Al6Cu3Pt (P3m1), neutral Al(Cu) center (site 2 of 3), 30 atoms per supercell, pure elements as reference / optB88-vdW (remark: doubtful: it includes the strain energy of another functional's geometry) / E_form: 1.5 eV
ordered Ge0.25Si0.75O2 (Cmmm), neutral Va(O) center (site 2 of 3), 24 atoms per supercell, pure elements as reference / r2SCAN meta-GGA / E_form: 5.7 eV
ordered Ge0.2Si0.8 (Cm), neutral Cu(i) center, in the silicon-rich limit, using a cell of 30 atoms / WC (remark: doubtful: it includes the strain energy of another functional's geometry) / E_form: 1.5 eV
SnInLiO4 (Pmc2_1), neutral Va(Li) center, 28 atoms per supercell, pure elements as reference / PET-OMat-S (machine-learned potential) / E_form: 4.5 eV
In2MnFeO6 (P-6m2), neutral In vacancy, 30-atom cell, from the pure elements / DFT (PBEsol) / E_form: 3.6 eV
MnGa2S4 (I-4), neutral Ga vacancy (site 1 of 2), 35-atom cell, from the pure elements / DFT (PBE) / E_form: 3.7 eV
Ti8C5 (R-3m), neutral H(i) center, 26 atoms per supercell, pure elements as reference / SevenNet-l3i5 (machine-learned potential) / E_form: -0.8 eV
In4TeSe2S (P3m1), neutral Te(Se) center (site 1 of 2), 32 atoms per supercell, pure elements as reference / MACE-MPA-0 (machine-learned potential) (remark: doubtful: it includes the strain energy of another functional's geometry) / E_form: 0.6 eV
orthorhombic MgSiN2 (Pna2_1), neutral Mg(i) center, 32 atoms per supercell, pure elements as reference / DFT (PBE) (remark: doubtful: it includes the strain energy of another functional's geometry) / E_form: 7.7 eV
InGa3Se3S (P3m1), neutral S vacancy, under +2% of biaxial strain in the (0001) plane (on the ordered crystal's own axes), 32-atom cell, from the pure elements / SevenNet-0+D3(BJ) (machine-learned potential) / E_form: 2.4 eV
Ge-I, neutral Va(Ge) center, 32 atoms per supercell, pure elements as reference / PET-OMat-S (machine-learned potential) / E_form: 2.4 eV; vs experiment: Ge (Fd-3m): vacancy formation energy = 2 eV (from quenched-in acceptor attributed to vacancy, quenching)
Al9NbTi2 (P-1), neutral Va(Al) center (site 2 of 4), 24 atoms per supercell, pure elements as reference / r2SCAN meta-GGA / E_form: 3.0 eV